Task: estimate the DFT (r2SCAN) result for the Mg_Hf–Mg_Hf complex in monoclinic HfO₂ (P2₁/c, no. 14).
Answer: metastable (3−/2−) charge transition level above the VBM 1.19 eV